Computed values

| crystal | system | theory | remark | result |
|---|---|---|---|---|
| bare β-Si3N4 (0001) surface | F atom (in F4Mo; bonded to Mo; F-Mo 1.83 Å; one of 2 alike) of reacted MoF6 (split into F3Mo (on N) and 3 × F (on Si)), coverage 0.67 × 10¹⁴ cm⁻² | r2SCAN on r2SCAN+rVV10 geometries | the surface is metastable, as it has a lower form; other products may be lower | Bader charge of F (ground state) -0.55 e; range of the initial-state F 1s shifts over the like atoms (highest less lowest) 0.10 eV |
| monoclinic HfO2 with a fluorinated (001) face carrying bridging fluorine at an areal density of 7.6 nm⁻² | F atom (bonded to N; one of 3 alike) of intact adsorbed NF3, coverage 0.95 × 10¹⁴ cm⁻² | r2SCAN on r2SCAN+rVV10 geometries | one of several forms of this termination; the surface is metastable, as it has a lower form; at best metastable, as a reacted form is lower; less sure, as electrons probably drifted into a level that the hole pulls down | Bader charge of F (with the core hole, counting its charge) 0.23 e; adsorbate's gain of Bader electrons with the core hole (which overstates the charge transfer) 0.21 |